Formula  Symmetry  System  Functional  Remark  Result  experiment
ordered RuCuZn₁.₅Cd₀.₅  Fmmm, no. 69  (001)-plane biaxial strain: +2%, cell clamped out of plane  SevenNet-0 (machine-learned potential)  without LO-TO splitting  highest phonon wavenumber at q = 0 (without LO–TO splitting) 216 1/cm  -
GaInZn₄O₇  P6₃/mmc, no. 194  -  PBE0  -  calculated band gap E_g 3.50 eV  GaInZn4O7 (amorphous): optical gap 2.85 eV (298 K, nominal target composition, film Zn content differs, Tauc plot)
ordered Nb₂In₀.₅Ga₀.₅  C2/m, no. 12  -  WC  -  DOS within ~0.2 eV of E_F 0.961 states/eV per atom  -
scheelite-type MoBaO₄  I4₁/a, no. 88  -  r²SCAN  -  lowest ω_opt(Γ) (< 0 if imaginary) 77.15 1/cm; ⟨ε_∞⟩ 3.376; orientationally averaged refractive index in the long-wavelength limit 1.837; n_e − n_o -0.006  -
Sb₄Se₃  R3̄m, no. 166  -2% uniaxial strain parallel to [11̄00]  MACE-MPA-0+D3(BJ) (machine-learned potential)  -  lowest ω_opt(Γ) (< 0 if imaginary) 41.09 1/cm  -
Mo2Cr3Fe  R-3m  at 4 GPa  SCAN  -  atomic volume 12.3 Å3/atom  -
IrRu₂Ti₃  P4/mmm, no. 123  -  N12  -  atomic volume 14.3 Å3/atom  -
AlCuHf  P4/nmm, no. 129  with the lattice vectors of HfCuSn  r²SCAN  doubtful: two programs disagree under PBEsol  ρ_0 × λ (∥ c) 27.55 10⁻¹⁶ Ω m²  -